Computed values

We ran r²SCAN+rVV10 on a surface Cu atom (bonded to 8 Cu, and to Mg of the adsorbate; level with the adsorbate-free surface's top heavy atom; one of 4 alike) beside reacted MgCp2 (split into C5H5Mg (on Cu) and C5H5 (on Cu)) on Cu(100) (clean surface) (surface coverage 0.99 nm⁻²) (remark: other products may be lower) and found that its shortest Cu–Cu bond is 2.44 angstrom, its upper end of the Cu–Cu bond-length range is 2.52 angstrom and its substrate–adsorbate bond distance d(Cu–Mg) is 2.78 angstrom.